Task: estimate the scalar-relativistic r²SCAN result for a pair of neutral V and Ir atoms in vacuum (lowest-lying electronic state obtained).
Answer: excitation energy from the lowest to the next electron configuration found at 1 Å 0.70 eV, excitation energy from the lowest to the next electron configuration found at 1.1 Å 0.17 eV, excitation energy from the lowest to the next electron configuration found at 1.3 Å 0.33 eV, excitation energy from the lowest to the next electron configuration found at 1.4 Å 0.54 eV, excitation energy from the lowest to the next electron configuration found at 1.5 Å 0.19 eV and excitation energy from the lowest to the next electron configuration found at 1.6 Å 0.22 eV

Q: What does scalar-relativistic r²SCAN give for a pair of neutral Ga and Sn atoms in vacuum (lowest-lying electronic state obtained)?
A: The excitation energy from the lowest to the next electron configuration found at 0.35 Å is 0.86 eV, the excitation energy from the lowest to the next electron configuration found at 0.45 Å is 0.63 eV, the excitation energy from the lowest to the next electron configuration found at 0.5 Å is 0.79 eV, the excitation energy from the lowest to the next electron configuration found at 1 Å is 0.34 eV, the excitation energy from the lowest to the next electron configuration found at 1.1 Å is 0.31 eV and the excitation energy from the lowest to the next electron configuration found at 1.2 Å is 0.79 eV.

Q: What does scalar-relativistic r²SCAN give for a pair of neutral V and In atoms in vacuum (lowest-lying electronic state obtained)?
A: The excitation energy from the lowest to the next electron configuration found at 1 Å is 0.47 eV, the excitation energy from the lowest to the next electron configuration found at 1.1 Å is 0.18 eV, the excitation energy from the lowest to the next electron configuration found at 1.2 Å is 0.06 eV, the excitation energy from the lowest to the next electron configuration found at 1.3 Å is 0.11 eV, the excitation energy from the lowest to the next electron configuration found at 1.4 Å is 0.27 eV and the excitation energy from the lowest to the next electron configuration found at 1.5 Å is 0.39 eV.

Task: estimate the scalar-relativistic r²SCAN result for a pair of neutral K and Mn atoms in vacuum (lowest-lying electronic state obtained).
Answer: excitation energy from the lowest to the next electron configuration found at 2.6 Å 0.26 eV, excitation energy from the lowest to the next electron configuration found at 2.8 Å 0.13 eV, excitation energy from the lowest to the next electron configuration found at 3 Å 0.02 eV and excitation energy from the lowest to the next electron configuration found at 3.25 Å 0.01 eV

Q: What does scalar-relativistic r²SCAN give for a pair of neutral Cl and Kr atoms in vacuum (lowest-lying electronic state obtained)?
A: The excitation energy from the lowest to the next electron configuration found at 1.3 Å is 1 eV, the excitation energy from the lowest to the next electron configuration found at 2.6 Å is 0.96 eV and the excitation energy from the lowest to the next electron configuration found at 2.8 Å is 0.58 eV.

Q: What does scalar-relativistic r²SCAN give for an isolated pair of neutral Co and Hg atoms (lowest electronic state found)?
A: The excitation energy from the lowest to the next electron configuration found at 0.35 Å is 0.06 eV, the excitation energy from the lowest to the next electron configuration found at 0.4 Å is 0.34 eV, the excitation energy from the lowest to the next electron configuration found at 1 Å is 0.39 eV, the excitation energy from the lowest to the next electron configuration found at 1.1 Å is 0.14 eV, the excitation energy from the lowest to the next electron configuration found at 1.2 Å is 0.09 eV and the excitation energy from the lowest to the next electron configuration found at 1.3 Å is 0.09 eV.

Q: What does scalar-relativistic r²SCAN give for a pair of neutral As and Nb atoms in vacuum (lowest-lying electronic state obtained)?
A: The excitation energy from the lowest to the next electron configuration found at 2.2 Å is 0.70 eV.

Task: estimate the scalar-relativistic r²SCAN result for a pair of neutral Zn and Re atoms in vacuum (lowest-lying electronic state obtained).
Answer: excitation energy from the lowest to the next electron configuration found at 0.6 Å 0.64 eV, excitation energy from the lowest to the next electron configuration found at 0.7 Å 0.54 eV, excitation energy from the lowest to the next electron configuration found at 0.8 Å 0.48 eV, excitation energy from the lowest to the next electron configuration found at 0.9 Å 0.44 eV, excitation energy from the lowest to the next electron configuration found at 1 Å 0.44 eV and excitation energy from the lowest to the next electron configuration found at 1.1 Å 0.10 eV

Task: estimate the scalar-relativistic r²SCAN result for an isolated neutral Rh–Rh atom pair (lowest-lying electronic state obtained).
Answer: excitation energy from the lowest to the next electron configuration found at 0.9 Å 0.33 eV, excitation energy from the lowest to the next electron configuration found at 1 Å 0.08 eV, excitation energy from the lowest to the next electron configuration found at 1.1 Å 0.23 eV, excitation energy from the lowest to the next electron configuration found at 1.2 Å 0.14 eV, excitation energy from the lowest to the next electron configuration found at 1.3 Å 0.17 eV and excitation energy from the lowest to the next electron configuration found at 1.4 Å 0.35 eV

Q: What does scalar-relativistic r²SCAN give for a pair of neutral Zr and Xe atoms in vacuum (lowest-lying electronic state obtained)?
A: The excitation energy from the lowest to the next electron configuration found at 0.6 Å is 0.53 eV, the excitation energy from the lowest to the next electron configuration found at 0.7 Å is 0.89 eV, the excitation energy from the lowest to the next electron configuration found at 0.9 Å is 0.15 eV, the excitation energy from the lowest to the next electron configuration found at 1 Å is 0.62 eV, the excitation energy from the lowest to the next electron configuration found at 1.1 Å is 0.36 eV and the excitation energy from the lowest to the next electron configuration found at 1.2 Å is 0.25 eV.

Task: estimate the scalar-relativistic r²SCAN result for a pair of neutral Na and Sc atoms in vacuum (lowest-lying electronic state obtained).
Answer: excitation energy from the lowest to the next electron configuration found at 2.6 Å 0.10 eV and excitation energy from the lowest to the next electron configuration found at 2.8 Å 0.03 eV

Q: What does scalar-relativistic r²SCAN give for a pair of neutral Sn and Lu atoms in vacuum (lowest-lying electronic state obtained)?
A: The excitation energy from the lowest to the next electron configuration found at 0.9 Å is 0.67 eV, the excitation energy from the lowest to the next electron configuration found at 1 Å is 0.28 eV, the excitation energy from the lowest to the next electron configuration found at 1.1 Å is 0.12 eV, the excitation energy from the lowest to the next electron configuration found at 1.2 Å is 0.19 eV, the excitation energy from the lowest to the next electron configuration found at 1.3 Å is 0.23 eV and the excitation energy from the lowest to the next electron configuration found at 1.4 Å is 0.73 eV.

Task: estimate the scalar-relativistic r²SCAN result for an isolated pair of neutral La and Pt atoms (lowest electronic state found).
Answer: excitation energy from the lowest to the next electron configuration found at 1.8 Å 0.34 eV, excitation energy from the lowest to the next electron configuration found at 2 Å 0.57 eV and excitation energy from the lowest to the next electron configuration found at 2.2 Å 0.47 eV

Task: estimate the scalar-relativistic r²SCAN result for a pair of neutral Fe and I atoms in vacuum (lowest-lying electronic state obtained).
Answer: excitation energy from the lowest to the next electron configuration found at 1.4 Å 0.78 eV, excitation energy from the lowest to the next electron configuration found at 1.5 Å 0.85 eV, excitation energy from the lowest to the next electron configuration found at 1.6 Å 0.74 eV, excitation energy from the lowest to the next electron configuration found at 1.8 Å 0.49 eV, excitation energy from the lowest to the next electron configuration found at 2 Å 0.35 eV and excitation energy from the lowest to the next electron configuration found at 2.2 Å 0.27 eV

Task: estimate the scalar-relativistic r²SCAN result for a pair of neutral Al and Cu atoms in vacuum (lowest-lying electronic state obtained).
Answer: excitation energy from the lowest to the next electron configuration found at 1.8 Å 0.60 eV and excitation energy from the lowest to the next electron configuration found at 2 Å 0.84 eV

Q: What does scalar-relativistic r²SCAN give for a pair of neutral S and Ta atoms in vacuum (lowest-lying electronic state obtained)?
A: The excitation energy from the lowest to the next electron configuration found at 0.35 Å is 0.18 eV, the excitation energy from the lowest to the next electron configuration found at 1 Å is 0.21 eV, the excitation energy from the lowest to the next electron configuration found at 1.1 Å is 0.55 eV, the excitation energy from the lowest to the next electron configuration found at 1.2 Å is 0.62 eV, the excitation energy from the lowest to the next electron configuration found at 1.3 Å is 0.03 eV and the excitation energy from the lowest to the next electron configuration found at 1.4 Å is 0.13 eV.